At the DFT-LDA level, a neutral Br monovacancy (VBr) in a sheet of LuH2Br (32-atom cell, from the pure elements) (remark: doubtful: it includes the strain energy of another functional's geometry) shows an E_f of 4.12 eV.

At the GAM level, a (010) slab of gallium titanium oxide (Ga2Ti2O7) (P21/c) (14.7 Å film) shows a calculated minimum direct band gap of 3.019 eV.